Formula & Case & Method & Remark & Stable charge state at the a-HfO2 VBM [e] & Equilibrium defect charge in the n-type limit, EF = EC of amorphous HfO2 [e] \\
\hline
interstitial O near the interface of amorphous HfO2 on amorphous Al2O3 & 5.5 Å into the amorphous Al2O3 from interface 1, bonded to 1 Al + 1 O at charge +1, bonded to 3 Al at charge -2 & TASK & one site in one model; shallow levels aren't counted & 1 & -2 \\